DFT results

With r2SCAN on r2SCAN+rVV10 geometries, we obtain for the reaction Si-O + HF → Si-F + H-O of one molecule with one Si-O bond in amorphous organosilicate dielectric (SiCOH) containing one -CH3 group per silicon atom (simulated as Si22C22O33H66) (lowest found in a search over such bonds) (remark: barely checked against measurements; the glass is a bond-switching model; probably about 0.2 eV too low, to judge by coupled cluster on molecules; a higher saddle may lie on the way) a transition-state energy (relative to the free gas and the empty glass) of 0.68 eV. Calculations on an O atom (bonded to 2 Ga and 2 Zn at 1.89 to 2.45 Å) in amorphous Ga-Zn-O with Ga:Zn = 1:2 (defect-free, quenched sample 1) with r2SCAN with semicore states (remark: such values missed their lab check; a learned potential made the glass) yield a quadrupole coupling C_Q of ¹⁷O of 4.31 MHz. With optB86b-vdW on r2SCAN geometries, we obtain for Cu migration by the vacancy mechanism in IrO2 (P42/mnm) (on Ir's site, paired with a vacancy of Ir) (remark: the same calculation in r2SCAN missed its lab check; a structure wasn't relaxed in its final electronic state) an activation energy of diffusion at a fixed vacancy concentration of 4.34 eV. With HSE06+rVV10 on r2SCAN+rVV10 geometries, we obtain for single Pd atom on freestanding pristine monolayer 1H-MoSe2 (remark: the same calculation in r2SCAN+rVV10 missed its lab check) a binding energy (at its deepest site, against the free atom, positive if bound) of 2.07 eV and an energy relative to the free atom (at the transition state for passing through) of 1.08 eV.